Task: estimate the LAK + Boltzmann transport with a constant mean free path result for Mg2Pd (space group Fd-3m) (r2SCAN structure) (remark: the same calculation in r2SCAN missed its lab check).
Answer: ordinary weak-field Hall coefficient at 295 K (negative if electron-like) 0.951 ×10⁻¹⁰ m³/C